Calculated properties

ZrScB4 [P6/mmm, #191] / WC (remark: doubtful: it includes the strain energy of another functional's geometry) / ΔH_f: -1.0 eV/atom
Cs4TlAs3 [Pmm2, #25] / PET-MAD-S 1.6 (machine-learned potential) / ΔH_f: -0.5 eV/atom
MgCd3STe3 [R3m] / r2SCAN / ΔH_f: -0.7 eV/atom
Ti5VAlC3 [R3m, #160] / PBEsol / ΔH_f: -0.6 eV/atom